{"compound": "Nb₃Ga/6H-SiC (0001) interface", "method": "DFT-r2SCAN", "interfacial energy [J m-2]": 1.50}
{"compound": "Ca/6H-SiC (0001) interface", "method": "DFT-r2SCAN", "interfacial energy [J m-2]": 0.94}
{"compound": "Mo₂C/c-BN (001) interface", "method": "DFT-r2SCAN", "interfacial energy [J m-2]": 4.67}
{"compound": "RhIn on Si(001)", "method": "DFT-r2SCAN", "interfacial energy [J m-2]": -0.14}